unmodified TiN (100) surface, ordered monolayer of the thiol C6H6S (R-SH → RS* + ½ H2, R = phenyl) by rev-vdW-DF2 (remark: this kind of calculation missed its lab check) => packing density with the lowest energy per molecule (out of 3.2, 3.74 and 4.48) 3.20 molecules/nm²
PF3 on Al-terminated RuAl(100) by r2SCAN+rVV10//rev-vdW-DF2 (remark: the same calculation in rev-vdW-DF2 missed its lab check; an adsorbate has partly split; some starts fell apart, so it may be short-lived) => adsorption energy (negative if bound) -1.65 eV, formation energy (against HF(g), PH3(g) and H2(g)) -3.04 eV